DFT results

iron palladium (112̄0) (R3̄m, rhombohedral), 4.0 Å thin film; GGA-PBEsol; magnetization M: 1.7 μB per atom
iron monoantimonide (101̄0) (P6₃/mmc, hexagonal), 10.3 Å thin film; GGA-PBE; magnetization M: 0.8 μB per atom